C12H6N4 in P21/c, monoclinic by r²SCAN+rVV10 => energy above the convex hull 298 meV atom⁻¹, E_coh 5.56 eV atom⁻¹, density ρ 1.49 g/cm3
NaGa2PaCl8 in P2/m by r²SCAN+rVV10 => energy above the convex hull 137 meV atom⁻¹, E_coh 3.71 eV atom⁻¹, density ρ 3.11 g/cm3, energy of formation including the spin-orbit interaction -1.672 eV atom⁻¹